DFT results

Within PET-OMat, by heating in classical dynamics, Li<sub>5</sub>Mn<sub>4</sub>O<sub>10</sub> (space group P1) (temperature: 1600) is found to have a lowest temperature at which the thermally averaged structure changes symmetry on heating in MD with a foundation-model potential of 1250 K.
BaSrHf2O6 (space group I-42m) (temperature: 800) was studied in PET-MAD, by heating in classical dynamics, where its lowest temperature at which the thermally averaged structure changes symmetry on heating in MD with a foundation-model potential equals 125 K.